r²SCAN+U predicts that CuCoF7 in Imma, #74 has a distance to the next valence band of its spin of 0.16 eV.